Calculated properties

Cd2At2IO9(IO3) (P21) | r2SCAN, of the electrons alone, at long wavelengths | refr. index 2.156 | double refraction 0.044
BaPb2IF5 (P4/nmm, No. 129) | r2SCAN, of the electrons alone, at long wavelengths | refr. index 1.958 | double refraction 0.134
Pb2Cu2Te3 (Pnma) | r2SCAN, of the electrons alone, at long wavelengths | refr. index 4.211 | double refraction 0.460
Tl2MgF4 (I4/mmm, No. 139) | r2SCAN, of the electrons alone, at long wavelengths | refr. index 1.822 | double refraction 0.050
In3Te4Cl (Cm, No. 8) | r2SCAN, of the electrons alone, at long wavelengths | refr. index 2.693 | double refraction 0.172
R-Nb2O5 | r2SCAN, of the electrons alone | refr. index 2.181 | double refraction 0.087; vs lab value: Nb2O5 (B, C2/c): refractive index = 2.64 (at 632.8 nm)
Na2BaOsH6 (F-43m, No. 216) | r2SCAN, of the electrons alone, at long wavelengths | refr. index 2.051 | double refraction 0.000
BaSrTi2O6 (Pmm2) | r2SCAN, of the electrons alone, at long wavelengths | refr. index 2.323 | double refraction 0.085; vs lab value: Ba0.5Sr0.5TiO3 (alloy, Pm-3m): refractive index = 2.37 (film, at 600 nm, 298 K)
Sn2P2S6 (Pc) | r2SCAN, of the electrons alone, at long wavelengths | refr. index 2.554 | double refraction 0.169; vs lab value: refractive index = 2.8 (single crystal, at 1313 nm)
K2Sn2O3 (R32) | PBEsol, of the electrons alone, at long wavelengths | refr. index 2.282 | double refraction 0.236
LiReO4 (I41/a, No. 88) | r2SCAN, of the electrons alone | refr. index 1.745 | double refraction 0.059
ZnPd(CN)4 (P42/mcm, No. 132) | r2SCAN, of the electrons alone, at long wavelengths | refr. index 1.610 | double refraction 0.125
Hf2SiO6 (P312, No. 149) | r2SCAN, of the electrons alone, at long wavelengths | refr. index 2.049 | double refraction 0.064
ordered Sr0.5Ca0.5I0.5Br1.5 (P21, No. 4) | r2SCAN, of the electrons alone, at long wavelengths | refr. index 1.840 | double refraction 0.021
BiGaO3 (Cm) | r2SCAN, of the electrons alone | refr. index 2.254 | double refraction 0.214
Na6MgCl8 (Fm-3m, No. 225) | r2SCAN, of the electrons alone, at long wavelengths | refr. index 1.550 | double refraction 0.000
cubic perovskite CsCaBr3 (Pm-3m) | r2SCAN, of the electrons alone, at long wavelengths | refr. index 1.694 | double refraction 0.000
K3Be2(N3)N2 (Aea2, No. 41) | r2SCAN, of the electrons alone, at long wavelengths | refr. index 1.849 | double refraction 0.233
NaSnP (P63mc, No. 186) | r2SCAN, of the electrons alone, at long wavelengths | refr. index 2.996 | double refraction 0.602
CsLuSn2O6 (Cmcm, No. 63) | r2SCAN, of the electrons alone, at long wavelengths | refr. index 1.708 | double refraction 0.251
Ag9Au7S8 (R-3m, No. 166) | r2SCAN, of the electrons alone, at long wavelengths | refr. index 3.009 | double refraction 0.024
YBiO2Se (I4mm, No. 107) | r2SCAN, of the electrons alone, at long wavelengths | refr. index 2.759 | double refraction 0.178
ordered K0.5Na0.5AgCl2 (P4/mmm, No. 123) | r2SCAN, of the electrons alone | refr. index 1.833 | double refraction 0.008
MoO3 (P31c, No. 159) | r2SCAN, of the electrons alone | refr. index 2.191 | double refraction 0.246; vs lab value: MoO3 (Pnma): refractive index = 2.3